Computed values

Task: estimate the transition-state theory on rev-vdW-DF2//r2SCAN+rVV10 result for the reaction [C4H9S]* + ZnEt2 → Et* + [C4H9S]ZnEt (ZnEt2 = diethylzinc) at a full inhibitor layer of butanethiol (bound by BuSH → C4H9S* + ½ H2; 5.6 per nm²) on bare TiN(100) (1.78 nm² cell, gas at 10 Pa) (remark: not checked against measurements; from a constrained structure, not a true saddle; in the adsorbed product the ligand only bridges to the surface; its electronic state is in doubt; other bonds change too; the products lie above the transition state; the reference layer relaxed to a lower form; the top may be a constrained point on the way into the layer; with estimated vibrations).
Answer: base-10 logarithm of the per-site net rate in s⁻¹ at 150 °C, assuming no competing reactions -21.3, base-10 logarithm of the per-site net rate in s⁻¹ at 250 °C, assuming no competing reactions -16.5 and base-10 logarithm of the per-site net rate in s⁻¹ at 350 °C, assuming no competing reactions -13.6

Q: What does transition-state theory on ωB97M-V//r2SCAN+rVV10 give for HfCl4 adsorbed on a full inhibitor layer of CF3C2H4SH (bound by CF3C2H4SH + OH* → C3H4SF3* + H2O; 3.3 per nm²), less one molecule per cell, on a-HfO<sub>2</sub> with a surface OH coverage of 6.7 per nm² (1.19 nm² cell, gas at 10 Pa) (remark: not checked against measurements; one patch of a glass that a learned potential made; with estimated vibrations)?
A: The log10 of the fractional coverage of physisorbed or chemisorbed intact molecules in equilibrium with the gas at 250 °C, not counting reactions is 0.0.